With GGA-PBE, we obtain for the (11$\bar{2}$0) face of AlB2-type CaGa$_{2}$ (8.6 Å film) a surface energy γ of 0.9 J/m2.
With GGA-PBEsol, we obtain for the (100) surface of D022 NbPd3 [I4/mmm] (7.9 Å film) (remark: doubtful: it includes the strain energy of another functional's geometry) a surface energy γ of 2.5 J/m2.
With GGA-PBEsol, we obtain for a (1 0 0) slab of ReVSi4 [#12] (15.3 Å thick film) a surface energy γ of 2.7 J/m2.
With GGA-PBE, we obtain for the (010) surface of K2PtS2 [Immm] (6.9 Å film) (remark: doubtful: it includes the strain energy of another functional's geometry) a surface energy γ of 0.4 J/m2.
With r²SCAN, we obtain for the (110) face of MoCrAl [I4mm] (8.8 Å film) (remark: doubtful: it includes the strain energy of another functional's geometry) a surface energy γ of 2.3 J/m2.
With r²SCAN, we obtain for the (010) surface of MoP2 [Cmc21] (16.7 Å film) a surface energy γ of 1.4 J/m2.
Calculations on the (001) surface of VO2(B) [C2/m] (6.2 Å film) with r²SCAN (remark: doubtful: it includes the strain energy of another functional's geometry) yield a surface energy γ of 0.7 J/m2.
With GGA-PBEsol, we obtain for the (100) face of layered perovskite KLaTiO$_{4}$ (5.7 Å film) a surface energy γ of 1.0 J/m2.
With MS2, we obtain for the (101) face of In (indium) [I4/mmm] (16.6 Å film) (remark: doubtful: it includes the strain energy of another functional's geometry) a surface energy γ of 0.5 J/m2. As measured, In (I4/mmm) has a mean surface energy of 0.63 J/m² (generally measured just below melting point).
Calculations on the (11$\bar{2}$0) face of CdZnNBr [R3m] (6.9 Å film) with GGA-PBE yield a surface energy γ of -0.2 J/m2.
With PET-OMAD-S (machine-learned potential), we obtain for the (110) surface of rock-salt CdS [Fm-3m] (13.3 Å film) a surface energy γ of 0.7 J/m2.
With r²SCAN, we obtain for the (10$\bar{1}$0) face of In$_{3}$Al$_{3}$SbP$_{2}$As$_{3}$ [P31m] (18.6 Å film) a surface energy γ of 0.6 J/m2.
With LDA, we obtain for the (100) surface of Ti3MoN2 [Imm2] (6.2 Å film) a surface energy γ of 2.3 J/m2.
Calculations on the (110) face of B1 sodium bromide (4.3 Å film) with SCAN (remark: doubtful: it includes the strain energy of another functional's geometry) yield a surface energy γ of 0.3 J/m2. Experiment gives NaBr (Fm-3m) a surface energy of 0.178 J/m² ((001) face, extrapolated to 0 K, cleavage or contact angle).
With WC, we obtain for the (0001) face of quartz (silica) [P3$_{2}$21] (5.5 Å film) (remark: doubtful: it includes the strain energy of another functional's geometry) a surface energy γ of 2.3 J/m2. Experiment gives SiO2 (quartz, P3121) a mean surface energy of 0.78 J/m² (powder).
With GGA-PBE, we obtain for the (100) face of AgTe$_{2}$Se [I4/mmm] (11.7 Å film) a surface energy γ of 0.3 J/m2.
Calculations on the (010) face of IrRhPd$_{2}$ [C2/m] (8.1 Å film) with LDA (remark: doubtful: it includes the strain energy of another functional's geometry) yield a surface energy γ of 2.9 J/m2.
Calculations on the (110) face of TiWRu$_{2}$ [P4/mmm] (12.5 Å film) with PET-OMat-S (machine-learned potential) yield a surface energy γ of 2.4 J/m2.
Calculations on the (111) face of L12 NiAu$_{3}$ (9.1 Å film) with PET-OMAD-S (machine-learned potential) yield a surface energy γ of 1.2 J/m2.
With GGA-PBE, we obtain for the (100) face of ε-dititanium nitride (14.9 Å film) a surface energy γ of 2.8 J/m2.
With GGA-PBEsol, we obtain for the (11$\bar{2}$0) face of Hg$_{2}$STe [R3m] (4.4 Å film) a surface energy γ of 0.1 J/m2.
Calculations on the (010) face of In$_{2}$GaSb$_{2}$As [Imm2] (13.3 Å film) with GGA-PBEsol yield a surface energy γ of 0.5 J/m2.
Calculations on the (110) face of WMoGeSi$_{3}$ [P4mm] (6.9 Å film) with MACE-MPA-0 (machine-learned potential) yield a surface energy γ of 1.8 J/m2.
Calculations on the (101) surface of SrFe2As2 [I4/mmm] (7.5 Å film) with GGA-PBE (remark: doubtful) yield a surface energy γ of 1.2 J/m2.